First-principles data

*Ti(NH2)I2 → *Ti(NH)I2 + *H on the N/Ti-terminated TiN(100) facet | harmonic transition-state theory on RPBE//rev-vdW-DF2 | lg(k_fwd/s⁻¹) at 200 °C: 3.4 | lg(k_fwd/s⁻¹) at 300 °C: 5.1 | lg(k_fwd/s⁻¹) at 400 °C: 6.2 | common logarithm of the rate constant of the back reaction in s⁻¹ per site, at 300 °C and unit coverages: 6.5
CHCHCHCHCCH* + O* → CHCCHCHCCH* + OH* step on the (111) surface of Mo | harmonic transition-state theory on rev-vdW-DF2 (remark: this method missed its lab check on barriers) | log₁₀(k1/s⁻¹), forward step, per site with θ = 1 for each adsorbed reactant, T = 200 °C: 0.6 | log₁₀(k1/s⁻¹), forward step, per site with θ = 1 for each adsorbed reactant, T = 300 °C: 2.7 | log₁₀(k1/s⁻¹), forward step, per site with θ = 1 for each adsorbed reactant, T = 400 °C: 4.3 | common logarithm of the rate constant of the back reaction in s⁻¹ per site, at 300 °C and unit coverages: -1.7
H-free amorphous silicon oxycarbide with 9 at.% C (Si42C10O64 model), one CO2 molecule, energetically preferred site in one glass model, centered 2.86 Å from the nearest atom of the unperturbed network, closest approach C–O at 2.86 Å | PBE0-D3(BJ) on r2SCAN+rVV10 geometries (remark: not checked against measurements; the glass is a bond-switching model; for the intact gas, which may also react with the glass) | ΔE_sol (free gas → dissolved state, negative if exothermic): -0.46 eV
dried amorphous SiO2, with strained, exposed Si and 1.4 free OH per nm², reaction SnCl4 → SnCl3* + Cl* (opening one of the surface's Si-O bonds), 1.45 nm² cell, gas at 10 Pa | transition-state theory on rev-vdW-DF2//r2SCAN+rVV10 (remark: this method missed its lab check on sticking probabilities; an unconfirmed saddle; one patch of a glass that a learned potential made; the slab has a lower form; with estimated vibrations) | log10(r_net / s⁻¹) per site at 150 °C, competing reactions neglected: -0.4 | log10(r_net / s⁻¹) per site at 250 °C, competing reactions neglected: -0.3 | log10(r_net / s⁻¹) per site at 350 °C, competing reactions neglected: -0.2 | log10(r_net / s⁻¹) per site at 450 °C, competing reactions neglected: -0.1
non-crystalline In-Ga oxide of metal composition In:Ga = 3:1, O atom (bonded to 4 In; 3.23 Å from the defect) at an O vacancy (charge 0; the missing O was bonded to 2 In and 1 Ga; nearest metals Ga at 1.6 Å, In at 2.0 Å, In at 2.6 Å, In at 2.9 Å and In at 3.7 Å) | DFT-r2SCAN (remark: not checked against measurements; a learned potential made the glass; with the core hole its sign may differ) | initial-state O 1s core-level binding energy shift relative to the O average in the defect-free film: -0.01 eV | O 1s binding energy shift in the initial-state approximation, relative to the same atom without the defect: 0.06 eV
CHCCHCC* → CHCC* + CHC* on Al/Ir-terminated IrAl(110) | harmonic transition-state theory on optB88-vdW//rev-vdW-DF2 (remark: the same calculation in rev-vdW-DF2 missed its lab check on barriers) | lg(k_fwd/s⁻¹) at 200 °C: -8.6 | lg(k_fwd/s⁻¹) at 300 °C: -4.7 | lg(k_fwd/s⁻¹) at 400 °C: -2.0 | common logarithm of the rate constant of the back reaction in s⁻¹ per site, at 300 °C and unit coverages: 3.4
non-crystalline InGaZnO4 carrying 6.9 OH per nm² of surface, O atom (bonded to H and C; accepting an H bond from O, donating an H bond to O) of intact adsorbed HCOOH, surface coverage 0.86 nm⁻² | PBEsol ΔSCF on r2SCAN+rVV10 geometries (remark: its lab check passed, but had no case like this; one small patch, and a learned potential made the glass; the surface is metastable, as it has a lower form) | O 1s BE (vs. E_vac of the adsorbate-free surface, one-point calibration to experiment): 538.15 eV | oxygen 1s core-electron binding energy shift (ΔCEBE) from the same level in the substrate: 3.50 eV
aqueous Si-O scission with H3PO4 as the etching species (SiF3-OSi(OH)F2 cluster for SiO2), associative pathway, 3 additional explicit waters, etchant concentration 1 mol/L | ωB97M-V/C-PCM//B3LYP-D4 (remark: this method missed its lab check) | reactant-complex free energy at 25 °C, referenced to the free reactants: 4.5 kJ/mol | G(first intermediate, adduct) − G(separated reactants) at 25 °C: -7.5 kJ/mol | ΔG_TS2 relative to the free reactants (Si-O bond forming, T = 25 °C): 11.6 kJ/mol | G_rel of intermediate 2 (adduct, 25 °C, reference: reactants at infinite separation): 20.9 kJ/mol | free energy of the third transition state (Si-O bond breaking with hydrogen transfer) with respect to the isolated reactants at 25 °C: 44.0 kJ/mol | product-complex free energy at 25 °C, referenced to the free reactants: 33.8 kJ/mol
rutile MgF2 in P42/mnm, #136, interstitial P (P_i) | r2SCAN with HSE06 band edges (remark: a lower state may be missing; an unsure finite-size correction; a charge may not be stable; the host's gap may be too narrow) | charge-state transition level (2-/3-) referenced to the VBM: 8.28 eV | charge-state transition level (2-/3-) under the CBM: 1.19 eV
pristine Ru(0001), reaction [C6H15O3Si]* + Hf(OtBu)4 → OtBu* + [C6H15O3Si]Hf(OtBu)3* (Hf(OtBu)4 = tetrakis(tert-butoxo)hafnium) at a full inhibitor layer of trimethoxy(propyl)silane (bound by Si(nPr)(OMe)3 → SiC6H15O3* + ½ H2; 1.9 per nm²), less one molecule per cell,, in-plane cell area 1.57 nm² | r2SCAN+rVV10 (remark: an unconfirmed saddle) | shorter active Hf-O distance in the transition state: 2.20 Å | reacting Hf-O distance at the transition state (longer of two): 3.38 Å | reacting O-Ru distance at the transition state: 3.16 Å
Si in Fd-3m, #227, recoiling Si atom, PKA coordinated by 4 Si, 144-atom supercell, 0 K, recoil direction [1 0.28 0.54], 26° from the direction to a bonded neighbor, impact parameter 1.0 Å with the Si atom 2.1 Å ahead | r2SCAN molecular dynamics (remark: not checked against measurements; may be too low, as the damage wasn't relaxed; from the kinematics of one head-on collision with a free atom) | minimum hydrogen ion kinetic energy to reach the recoil threshold for any stable defect: 147 eV | minimum helium ion kinetic energy to reach the recoil threshold for any stable defect: 45.1 eV | minimum boron ion kinetic energy to reach the recoil threshold for any stable defect: 24.5 eV | minimum fluorine ion kinetic energy to reach the recoil threshold for any stable defect: 20.5 eV | minimum argon ion kinetic energy to reach the recoil threshold for any stable defect: 20.3 eV | minimum arsenic ion kinetic energy to reach the recoil threshold for any stable defect: 24.8 eV
gas-phase dissociative ionization e⁻ + Te(vinyl) → Te⁺ + C2H3 + 2 e⁻ | CCSD(T)//ωB97X-D3(BJ) (remark: not checked against measurements) | minimum energy thermochemically required for the reaction at 0 K: 11.45 eV
amorphous 4:2:3 indium-gallium-zinc oxide, O atom (bonded to 1 In, 2 Ga and 1 Zn; 3.28 Å from the defect) at interstitial H (charge -1; as a hydroxyl; nearest metals Zn at 2.4 Å, Ga at 2.5 Å, Zn at 3.0 Å, In at 3.2 Å and Ga at 3.3 Å) | LAK on r2SCAN geometries (remark: such values missed their lab check; a learned potential made the glass; it may ionize in a larger cell; metals trap two of the electrons, and in HSE06 such forms are almost never as stable as charge +1; includes a lasting rearrangement of the glass) | ¹⁷O C_Q: -2.30 MHz
Sc/Ta co-doped orthorhombic Pbcn HfO2 with 6.25% Sc and 6.25% Ta on the cation sites, fully relaxed Hf28Sc2Ta2O64 supercell, one special quasi-random structure | DFT-r2SCAN (remark: not checked against measurements) | energy above the polar orthorhombic phase (Pca2_1): 8.8 meV per formula unit
gas-phase reaction Hf(NEt2)(OMe)3 → Hf(NEt2)(OMe)2 + OMe | a collision-limit estimate on ωB97M-V//PBE0-D3(BJ) (remark: not checked against measurements) | maximum possible log10 k∞ at 200 °C, k∞ in s⁻¹: -34.6 | maximum possible log10 k∞ at 300 °C, k∞ in s⁻¹: -25.2 | maximum possible log10 k∞ at 400 °C, k∞ in s⁻¹: -18.6
OsYB2 in Pnma, #62, r²SCAN geometry, b < a < c setting | DFT-HSE06 | ballistic conductance per unit area across the (111) plane: 0.170 ×10¹⁵ S/m²
a bilayer of H-WSTe (Te-W-S from the bottom) on MoSe2 sliding from AbA BaB to AbA CbC stacking, sites lettered from the bottom, anions in capitals, strained to a common lattice | r2SCAN+rVV10 (remark: not checked against measurements) | lattice constant a: 3.326 Å | equi-biaxial in-plane strain ε∥ in MoSe2: 0.72 % | biaxial strain of the H-WSTe (Te-W-S from the bottom) layer: -0.72 % | magnitude of the electrostatic potential step across a lone H-WSTe layer on this lattice: 1.475 V | change in electrostatic potential difference across the slab (vacuum above minus vacuum below): 14.7 mV | switchable 2D polarisation (half the magnitude of the change in vertical dipole per unit area): 0.065 pC/m
an N vacancy in a stack of amorphous HfO2 and amorphous SiO2 between TiN(001) electrodes with 1.7 more O per nm², 4.2 Å inside the electrode from interface 1 (with the amorphous HfO2), at a site bonded to 6 Ti, 8.6×10¹³ per cm² | DFT-r2SCAN (remark: one site in one model; not checked against measurements) | defect formation energy, EF set by the metal electrode, μ from the total energy of the N2 molecule: 2.94 eV
gas-phase dissociation MeCHO → CH2CHO + H, parent molecule: acetaldehyde | PBE0-D3(BJ)//ωB97X-D3(BJ) (remark: not checked against measurements) | 0 K bond dissociation energy: 3.89 eV
amorphous 1:1:2 indium-gallium-zinc oxide, O atom (bonded to 2 In and 1 Ga at 1.83 to 2.16 Å), defect-free, melt-quenched sample 4 | r2SCAN with semicore states (remark: such values missed their lab check; a learned potential made the glass; the sign means little, as η is near 1) | ¹⁷O C_Q: -4.30 MHz
a bilayer of α-In2Se3 (fourfold side up) on α-In2Se3 (fourfold side down) in AbBcA AcBbA stacking, under a vertical pressure of 1 GPa, sites lettered from the bottom, anions in capitals | HSE06-D3(BJ) on r2SCAN+rVV10 geometries (remark: not checked against measurements; a layer's own planes slip at some shifts, so it may keep its form only by symmetry; sensitive to the layer spacing, which this method didn't relax) | energy (enthalpy) relative to AbBcA BaCcB stacking: 231.46 meV per unit cell
the gas-phase dissociative electron attachment e⁻ + HCOF → CHF + O⁻ | B2GP-PLYP-D3(BJ)//ωB97X-D3(BJ) (remark: not checked against measurements) | minimum energy thermochemically required for the reaction at 0 K: 6.63 eV
amorphous-phase Ga2O3, O atom (bonded to 3 Ga at 1.90 to 2.05 Å), defect-free, melt-quenched sample 3 | HSE06 on r2SCAN geometries (remark: such values missed their lab check; a learned potential made the glass) | ¹⁷O C_Q: 3.55 MHz
gas-phase IrH(PF3)4 fragmentation yielding IrH(PF3)3 and PF3 | PBE0-D3(BJ)//ωB97X-D3(BJ) (remark: not checked against measurements) | 0 K bond dissociation energy: 1.95 eV